First-principles data

- In5Ga4Sn2 in C2/m, Sn-119 Mossbauer data: r2SCAN Sn Mössbauer shift δ (w.r.t. CaSnO3 or SnO2) 2.62 mm/s, ΔEQ(Sn) 0.48 mm/s, principal component of the electric field gradient at the tin site -5.74 ×10²¹ V/m², Sn-site field-gradient asymmetry parameter 0.33
- Ag6NpCl12 in R-3: r²SCAN+U average Bader volume of Ag 19.9 Å^3, average Bader volume of Np 18.4 Å^3, average Bader volume of Cl 28.4 Å^3
- AcBeZrN3 in P21/m: r²SCAN + SOC spin-orbit-induced spin splitting in the valence band 0.00 meV, valence-band spin-splitting coefficient α 0.00 eV Å, magnitude of the conduction-band spin splitting 0.00 meV, spin-splitting coefficient α for conduction electrons 0.00 eV Å
- NaHg2GaF8 in P2/m: HSE06 computed min. direct gap 3.87 eV, computed band gap in the presence of spin-orbit coupling 3.76 eV, computed Eg^dir (with SOC) 3.76 eV
- Y4AuGe8 in Pmm2: r2SCAN computed band gap in the presence of spin-orbit coupling 0.00 eV
- MnFeSi2 in P4/mmm: r2SCAN wavelength of the reflectance dip 660 nm, reflectance at the dip 38 %
- La2MnFe2 in C2/m: r2SCAN avg. Bader charge (La) 0.99 e, avg. Bader charge (Mn) -0.29 e, avg. Bader charge (Fe) -0.85 e
- Fr2MnTiS4 in Fddd: r²SCAN+rVV10 hole effective mass along the a axis 1.0 mₑ, effective mass of holes in the b direction 16 mₑ